Computed values

GW (G₀W₀@r²SCAN) predicts that the calcium chromium nitride Ca3CrN4 (space group P-421c) has a theoretical VBM–CBM gap of 2.4 eV. HSE06 predicts that RbGeCl2F (space group P21/m) has a theoretical VBM–CBM gap of 5.3 eV. PBEsol gives YCaPo2 (space group R-3m) a theoretical VBM–CBM gap of 0.0 eV. G0W0 with spin-orbit coupling predicts that the sodium strontium cadmium antimonide Na2SrCdSb2 (space group Pmc21) has a theoretical VBM–CBM gap of 0.8 eV. vdW-DF3-opt2 gives InSnSeBr (space group Pmn21) a theoretical VBM–CBM gap of 0.8 eV. DD-r²SCANH gives Na2KBN2 (space group I4/mmm) a theoretical VBM–CBM gap of 4.6 eV. r²SCAN+rVV10 predicts that the silver cadmium niobium fluoride AgCd2NbF6 (space group P-31m) has a theoretical VBM–CBM gap of 0.0 eV. HSE06 gives the sodium calcium silver antimonide Na2Ca3AgSb3 (space group Amm2) a theoretical VBM–CBM gap of 1.3 eV. DD-r²SCANH with spin-orbit coupling predicts that the rubidium lanthanum oxide Rb5LaO4 (space group Pmmn) has a theoretical VBM–CBM gap of 4.3 eV. HSE06 predicts that Na2Ca3AgAs3 (space group Amm2) has a theoretical VBM–CBM gap of 1.1 eV. HSE06 gives LiLaSe2 (space group I41/amd) a theoretical VBM–CBM gap of 2.5 eV. r2SCAN gives the lithium cadmium zinc phosphide Li4Cd3ZnP4 (space group I-42m) a theoretical VBM–CBM gap of 1.3 eV.